compound, system, method, remark, 0 K thermochemical limit for the reaction [eV]
electron-induced dipolar dissociation of gaseous HfF(NH₂) into HfF⁺ and NH₂⁻, -, B2GP-PLYP-D3(BJ)//ωB97X-D3(BJ), not checked against measurements; the spin-orbit correction may lower a closed shell slightly too much, 10.94
"dissociative electron ionisation of an isolated CHI₂ molecule into CHI⁺, atomic iodine and 2 outgoing electrons", -, B2GP-PLYP-D3(BJ)//ωB97X-D3(BJ), not checked against measurements, 11.01
gas-phase dissociative electron attachment e⁻ + SiH2Et → SiH2 + C2H5⁻, -, CCSD(T)//ωB97X-D3(BJ), not checked against measurements, 2.79
gas-phase ion-pair formation e⁻ + Ta(NtBu)(NMe2) → Ta(NMe2)⁻ + NtBu⁺ (rearranged) + e⁻, -, B2GP-PLYP-D3(BJ)//ωB97X-D3(BJ), not checked against measurements, 12.21
the gas-phase ion-pair formation e⁻ + SiH2Ph → SiHPh⁺ + H⁻ + e⁻, -, ωB97M-V//ωB97X-D3(BJ), not checked against measurements, 9.82
gas-phase ion-pair formation e⁻ + SiMeF3 → SiMeF2⁺ + F⁻ + e⁻, -, CCSD(T)//ωB97X-D3(BJ), not checked against measurements, 11.43
gas-phase dissociative ionization e⁻ + TeH(NMe2) → Te(NMe2) + H⁺ + 2 e⁻, -, B2GP-PLYP-D3(BJ)//ωB97X-D3(BJ), not checked against measurements, 15.98
gas-phase dissociative ionization e⁻ + AlMe2(OEt) → AlMe2 + OEt⁺ (rearranged) + 2 e⁻, -, PBE0-D3(BJ)//ωB97X-D3(BJ), not checked against measurements, 11.09
"dissociative electron ionisation of an isolated RuOF molecule giving neutral RuF, O⁺ and 2 outgoing electrons", -, CCSD(T)//ωB97X-D3(BJ), not checked against measurements; a large triples correction; a ground state's spin is unsure, 18.92
gas-phase dissociative ionization e⁻ + Zn(OiPr) → Zn⁺ + OiPr + 2 e⁻, -, B2GP-PLYP-D3(BJ)//ωB97X-D3(BJ), not checked against measurements, 10.62
gas-phase dissociative electron attachment e⁻ + CH2NMe2 → NMe2⁻ + CH2, parent molecule: dimethylaminomethyl radical, PBE0-D3(BJ)//ωB97X-D3(BJ), not checked against measurements, 3.67
gas-phase dissociative electron attachment e⁻ + TiCpMe3 → TiMe3⁻ + Cp, -, ωB97M-V//ωB97X-D3(BJ), not checked against measurements; a ground state's spin is unsure, 3.13
electron-induced dipolar dissociation of gaseous W(OH)₄ into W(OH)₃⁺ and OH⁻, -, CCSD(T)//ωB97X-D3(BJ), not checked against measurements, 8.94
the gas-phase dissociative electron attachment e⁻ + SiF(NH2) → SiF + NH2⁻, -, CCSD(T)//ωB97X-D3(BJ), not checked against measurements, 3.90
the gas-phase dissociative ionization e⁻ + GaBr3(NCMe) → GaBr2(NCMe)⁺ + Br + 2 e⁻, NCMe: acetonitrile, PBE0-D3(BJ)//ωB97X-D3(BJ), not checked against measurements, 9.94
the gas-phase dissociative ionization e⁻ + ZnMe2(thf) → ZnMe2 + THF⁺ + 2 e⁻, thf: tetrahydrofuran, PBE0-D3(BJ)//ωB97X-D3(BJ), not checked against measurements, 9.30
"dissociative ionization of gaseous VH₃ by electron impact to give rearranged VH₂⁺, neutral H and 2 outgoing electrons", -, CCSD(T)//ωB97X-D3(BJ), not checked against measurements, 9.18
gas-phase DEA reaction YF₂ + e⁻ → YF⁻ + F, -, ωB97M-V//ωB97X-D3(BJ), not checked against measurements, 6.07
gas-phase dissociative electron attachment e⁻ + AlMe(NH2)2 → Al(NH2)2⁻ + CH3, -, B2GP-PLYP-D3(BJ)//ωB97X-D3(BJ), not checked against measurements, 2.60
electron-induced heterolytic cleavage GeH₂(SiH₃) → GeH(SiH₃)⁺ + H⁻ with isomerization of the cation in the gas phase, -, B2GP-PLYP-D3(BJ)//ωB97X-D3(BJ), not checked against measurements, 9.96
"dissociative electron ionisation of an isolated RuF₅ molecule giving neutral RuF₄, F⁺ and 2 outgoing electrons", -, ωB97M-V//ωB97X-D3(BJ), not checked against measurements, 19.91
gas-phase dissociative ionization e⁻ + MoCl2(NMe2) → MoCl(NMe2)⁺ + Cl + 2 e⁻, -, B2GP-PLYP-D3(BJ)//ωB97X-D3(BJ), not checked against measurements, 11.23
gas-phase dissociative ionization e⁻ + Zr(NMe2)2(OH)2 → Zr(NMe2)(OH)2⁺ + NMe2 + 2 e⁻, -, B2GP-PLYP-D3(BJ)//ωB97X-D3(BJ), not checked against measurements, 9.58
the gas-phase dissociative ionization e⁻ + AlH(NEtMe) → AlH + NEtMe⁺ (rearranged) + 2 e⁻, -, ωB97M-V//ωB97X-D3(BJ), not checked against measurements, 7.45
fragmentation of gaseous MgCl(OH) into MgCl and OH⁻ upon electron capture, -, PBE0-D3(BJ)//ωB97X-D3(BJ), not checked against measurements, 2.79
gas-phase dissociative ionization e⁻ + GaMe3(NCMe) → GaMe2(NCMe) + CH3⁺ + 2 e⁻, NCMe: acetonitrile, r²SCAN-D4//ωB97X-D3(BJ), not checked against measurements, 13.16
gas-phase dissociative ionization e⁻ + In(NMe2) → In⁺ + NMe2 + 2 e⁻, -, PBE0-D3(BJ)//ωB97X-D3(BJ), not checked against measurements, 8.18
gas-phase DEA reaction SiH(CF₃) + e⁻ → Si(CF₃) + H⁻, -, PBE0-D3(BJ)//ωB97X-D3(BJ), not checked against measurements, 2.52
gas-phase ion-pair formation e⁻ + Hf(OMe)2 → Hf(OMe)⁺ + OCH3⁻ + e⁻, -, CCSD(T)//ωB97X-D3(BJ), not checked against measurements; spin-contaminated, 9.87
the gas-phase dissociative electron attachment e⁻ + SiCl2(NEtMe) → SiCl2⁻ + NEtMe, -, CCSD(T)//ωB97X-D3(BJ), not checked against measurements, 1.12
the gas-phase dissociative ionization e⁻ + SiI(OMe)2 → Si(OMe)2⁺ + I + 2 e⁻, -, r²SCAN-D4//ωB97X-D3(BJ), not checked against measurements, 9.90
gas-phase dissociative electron attachment e⁻ + AlMe2(O2CH) → AlMe(O2CH) + CH3⁻, -, B2GP-PLYP-D3(BJ)//ωB97X-D3(BJ), not checked against measurements, 3.68